Computed values

According to r²SCAN ΔSCF on r²SCAN+rVV10 geometries, a surface Ge atom (bonded to 3 Ge, and to Cl of the adsorbate; 0.7 Å below the adsorbate-free surface's top heavy atom) beside intact adsorbed TaCl5 on clean (100) surface of germanium with p(2×2) ordering of buckled dimers (coverage 0.78 per nm²) (remark: its lab check passed, but had no case like this; a 3p hole stands in for the 3d one) has a Ge 3d5/2 BE (vs. E_vac of the adsorbate-free surface, one-point calibration to experiment) of 34.18 eV, a Ge 3d5/2 BE shift from the substrate signal of 0.38 eV, an initial-state contribution to the Ge 3d5/2 core-level shift relative to the substrate peak of 0.30 eV and a Ge 3d5/2 core-level shift from the substrate line (final-state part only) of 0.08 eV.